DFT results

Si₄AsTe₅ in Immm, orthorhombic / r2SCAN+rVV10 / lowest optical phonon frequency at Γ -100 cm^-1 / highest zone-centre vibrational wavenumber excluding the longitudinal-optical (LO) shift 256 cm^-1
Ta₆CN₂ in P3̄1m, trigonal / r2SCAN / lowest optical phonon frequency at Γ 119 cm^-1 / highest zone-centre vibrational wavenumber excluding the longitudinal-optical (LO) shift 694 cm^-1
perovskite yttrium chromite / r2SCAN / lowest optical phonon frequency at Γ 111 cm^-1
NpNbO₄ in C2/c, monoclinic / r2SCAN / lowest optical phonon frequency at Γ 94 cm^-1
TiTe₇S₁₆ in R3̄m, rhombohedral / lattice dynamics at Γ (perturbation theory in HSE06+D3, with r2SCAN's k-mesh correction) / lowest optical phonon frequency at Γ -106 cm^-1 / highest zone-centre vibrational wavenumber excluding the longitudinal-optical (LO) shift 344 cm^-1
Y₂Mn₂O₇ in Fd3̄m, cubic / r2SCAN / lowest optical phonon frequency at Γ 70 cm^-1